Simulation summary

r2SCAN + transition-state theory predicts that an O vacancy in amorphous In-Ga oxide (In:Ga = 2:1) (180-atom sample no. 5) (remark: a learned potential made the glass; not checked against measurements; corrected for the glass's own relaxation) has an activation energy of the defect's diffusivity (charge +2, 100 to 400 °C) of 1.23 eV and a log10 of the diffusivity's Arrhenius prefactor in cm²/s (charge +2, 100 to 400 °C) of -1.6. HISS + transition-state theory with r2SCAN prefactors predicts that V_O in a-InGaZnO4 (cooling rate 270 K/ps) (S2 (168-atom structural model)) (remark: a learned potential made the glass; not checked against measurements; corrected for the glass's own relaxation) has an activation energy of the defect's diffusivity (charge +2, 100 to 400 °C) of 2.06 eV and a log10 of the diffusivity's Arrhenius prefactor in cm²/s (charge +2, 100 to 400 °C) of 1.0. HSE06 (relaxed in HSE06) + transition-state theory with r2SCAN prefactors predicts that H interstitial in 2:1:1 (In:Ga:Zn) amorphous In-Ga-Zn oxide (S1 (171-atom structural model)) (remark: a learned potential made the glass; the activation energy is too high, to judge by measurements) has an activation energy of the defect's diffusivity (charge +1, 100 to 400 °C) of 1.10 eV and a log10 of the diffusivity's Arrhenius prefactor in cm²/s (charge +1, 100 to 400 °C) of -1.1. HISS + transition-state theory with r2SCAN prefactors gives V_O in a-In-Ga-Zn-O (In:Ga:Zn = 10:1:1) (S6 (177-atom structural model)) (remark: a learned potential made the glass; not checked against measurements; corrected for the glass's own relaxation) an activation energy of the defect's diffusivity (charge +2, 100 to 400 °C) of 0.96 eV and a log10 of the diffusivity's Arrhenius prefactor in cm²/s (charge +2, 100 to 400 °C) of -1.4. HISS + transition-state theory with r2SCAN prefactors predicts that V_O in a-In-Ga-Zn-O (In:Ga:Zn = 5:1:6) (S1 (162-atom structural model)) (remark: a learned potential made the glass; not checked against measurements; the highest saddle's energy is only estimated) has an activation energy of the defect's diffusivity (charge +2, 100 to 400 °C) of 1.32 eV and a log10 of the diffusivity's Arrhenius prefactor in cm²/s (charge +2, 100 to 400 °C) of -1.1. HISS + transition-state theory with r2SCAN prefactors gives interstitial H in amorphous Ga-Zn-O with an Ga/Zn atomic ratio of 5/1 (S8 (174-atom structural model)) (remark: a learned potential made the glass; the activation energy is too high, to judge by measurements) an activation energy of the defect's diffusivity (charge +1, 100 to 400 °C) of 1.42 eV and a log10 of the diffusivity's Arrhenius prefactor in cm²/s (charge +1, 100 to 400 °C) of -1.0. DD-PBE0 + transition-state theory with r2SCAN prefactors gives interstitial H in amorphous Ga2O3 (180-atom sample no. 4) (remark: a learned potential made the glass; the activation energy is too high, to judge by measurements) an activation energy of the defect's diffusivity (charge +1, 100 to 400 °C) of 1.19 eV and a log10 of the diffusivity's Arrhenius prefactor in cm²/s (charge +1, 100 to 400 °C) of -1.9. HSE06 + transition-state theory with r2SCAN prefactors predicts that H interstitial in 1:2:1 (In:Ga:Zn) amorphous In-Ga-Zn oxide (S6 (171-atom structural model)) (remark: a learned potential made the glass; the activation energy is too high, to judge by measurements) has an activation energy of the defect's diffusivity (charge +1, 100 to 400 °C) of 1.19 eV and a log10 of the diffusivity's Arrhenius prefactor in cm²/s (charge +1, 100 to 400 °C) of -1.8. DD-PBE0 + transition-state theory with r2SCAN prefactors gives V_O in a-In-Zn-O (In:Zn = 2:1) (S5 (168-atom structural model)) (remark: a learned potential made the glass; not checked against measurements; corrected for the glass's own relaxation) an activation energy of the defect's diffusivity (charge +2, 100 to 400 °C) of 1.07 eV and a log10 of the diffusivity's Arrhenius prefactor in cm²/s (charge +2, 100 to 400 °C) of -0.3. DD-PBE0 + transition-state theory with r2SCAN prefactors gives V_O in a-In-Ga-Zn-O (In:Ga:Zn = 1:1:2) (S7 (162-atom structural model)) (remark: a learned potential made the glass; not checked against measurements; corrected for the glass's own relaxation) an activation energy of the defect's diffusivity (charge +2, 100 to 400 °C) of 1.47 eV and a log10 of the diffusivity's Arrhenius prefactor in cm²/s (charge +2, 100 to 400 °C) of -1.2. HSE06 + transition-state theory with r2SCAN prefactors predicts that interstitial H in amorphous In-Ga-O with an In/Ga atomic ratio of 1/2 (S2 (180-atom structural model)) (remark: a learned potential made the glass; the activation energy is too high, to judge by measurements) has an activation energy of the defect's diffusivity (charge +1, 100 to 400 °C) of 1.26 eV and a log10 of the diffusivity's Arrhenius prefactor in cm²/s (charge +1, 100 to 400 °C) of -1.4. HISS + transition-state theory with r2SCAN prefactors gives V_O in a-Ga-Zn-O (Ga:Zn = 2:1) (S4 (168-atom structural model)) (remark: a learned potential made the glass; not checked against measurements) an activation energy of the defect's diffusivity (charge +2, 100 to 400 °C) of 1.49 eV and a log10 of the diffusivity's Arrhenius prefactor in cm²/s (charge +2, 100 to 400 °C) of -1.6. r2SCAN + transition-state theory gives interstitial H in amorphous In-Zn-O with an In/Zn atomic ratio of 5/1 (S6 (174-atom structural model)) (remark: a learned potential made the glass; the activation energy is too high, to judge by measurements) an activation energy of the defect's diffusivity (charge +1, 100 to 400 °C) of 1.30 eV and a log10 of the diffusivity's Arrhenius prefactor in cm²/s (charge +1, 100 to 400 °C) of -1.0. HSE06 (relaxed in HSE06) + transition-state theory with r2SCAN prefactors predicts that an O vacancy in amorphous In-Ga-Zn oxide (In:Ga:Zn = 2:3:1) (174-atom sample no. 3) (remark: a learned potential made the glass; not checked against measurements) has an activation energy of the defect's diffusivity (charge +2, 100 to 400 °C) of 1.30 eV and a log10 of the diffusivity's Arrhenius prefactor in cm²/s (charge +2, 100 to 400 °C) of -3.0. HSE06 + transition-state theory with r2SCAN prefactors predicts that an O vacancy in amorphous Ga-Zn oxide (Ga:Zn = 1:2) (156-atom sample no. 2) (remark: a learned potential made the glass; not checked against measurements; corrected for the glass's own relaxation) has an activation energy of the defect's diffusivity (charge +2, 100 to 400 °C) of 1.83 eV and a log10 of the diffusivity's Arrhenius prefactor in cm²/s (charge +2, 100 to 400 °C) of -2.5. r2SCAN + transition-state theory gives V_O in a-Ga-Zn-O (Ga:Zn = 1:1) (S3 (162-atom structural model)) (remark: a learned potential made the glass; not checked against measurements) an activation energy of the defect's diffusivity (charge +2, 100 to 400 °C) of 1.49 eV and a log10 of the diffusivity's Arrhenius prefactor in cm²/s (charge +2, 100 to 400 °C) of -0.1. HSE06 (relaxed in HSE06) + transition-state theory with r2SCAN prefactors predicts that an O vacancy in amorphous In-Zn oxide (In:Zn = 1:2) (156-atom sample no. 7) (remark: a learned potential made the glass; not checked against measurements) has an activation energy of the defect's diffusivity (charge +2, 100 to 400 °C) of 1.12 eV and a log10 of the diffusivity's Arrhenius prefactor in cm²/s (charge +2, 100 to 400 °C) of -1.7. HSE06 + transition-state theory with r2SCAN prefactors predicts that interstitial H in amorphous In-Ga-Zn oxide (In:Ga:Zn = 1:1:4) (156-atom sample no. 4) (remark: a learned potential made the glass; the activation energy is too high, to judge by measurements) has an activation energy of the defect's diffusivity (charge +1, 100 to 400 °C) of 1.02 eV and a log10 of the diffusivity's Arrhenius prefactor in cm²/s (charge +1, 100 to 400 °C) of -1.5. DD-PBE0 + transition-state theory with r2SCAN prefactors predicts that an O vacancy in amorphous In-Ga-Zn oxide (In:Ga:Zn = 1:3:6) (154-atom sample no. 8) (remark: a learned potential made the glass; not checked against measurements) has an activation energy of the defect's diffusivity (charge +2, 100 to 400 °C) of 1.13 eV and a log10 of the diffusivity's Arrhenius prefactor in cm²/s (charge +2, 100 to 400 °C) of -1.4. DD-PBE0 + transition-state theory with r2SCAN prefactors gives interstitial H in amorphous Ga-Zn-O with an Ga/Zn atomic ratio of 1/5 (S1 (150-atom structural model)) (remark: a learned potential made the glass; the activation energy is too high, to judge by measurements) an activation energy of the defect's diffusivity (charge +1, 100 to 400 °C) of 1.43 eV and a log10 of the diffusivity's Arrhenius prefactor in cm²/s (charge +1, 100 to 400 °C) of -0.7. HSE06 + transition-state theory with r2SCAN prefactors gives H interstitial in 5:1:3 (In:Ga:Zn) amorphous In-Ga-Zn oxide (S6 (168-atom structural model)) (remark: a learned potential made the glass; the activation energy is too high, to judge by measurements) an activation energy of the defect's diffusivity (charge +1, 100 to 400 °C) of 1.34 eV and a log10 of the diffusivity's Arrhenius prefactor in cm²/s (charge +1, 100 to 400 °C) of -0.9. r2SCAN + transition-state theory gives V_O in a-In-Ga-Zn-O (In:Ga:Zn = 1:4:1) (S2 (174-atom structural model)) (remark: a learned potential made the glass; not checked against measurements) an activation energy of the defect's diffusivity (charge +2, 100 to 400 °C) of 1.08 eV and a log10 of the diffusivity's Arrhenius prefactor in cm²/s (charge +2, 100 to 400 °C) of -1.9. r2SCAN + transition-state theory predicts that interstitial H in amorphous In-Ga-O with an In/Ga atomic ratio of 3/1 (S1 (180-atom structural model)) (remark: a learned potential made the glass; the activation energy is too high, to judge by measurements) has an activation energy of the defect's diffusivity (charge +1, 100 to 400 °C) of 1.34 eV and a log10 of the diffusivity's Arrhenius prefactor in cm²/s (charge +1, 100 to 400 °C) of -0.9. HSE06 (relaxed in HSE06) + transition-state theory with r2SCAN prefactors predicts that H interstitial in 1:3:2 (In:Ga:Zn) amorphous In-Ga-Zn oxide (S2 (168-atom structural model)) (remark: a learned potential made the glass; the activation energy is too high, to judge by measurements) has an activation energy of the defect's diffusivity (charge +1, 100 to 400 °C) of 1.37 eV and a log10 of the diffusivity's Arrhenius prefactor in cm²/s (charge +1, 100 to 400 °C) of -0.7.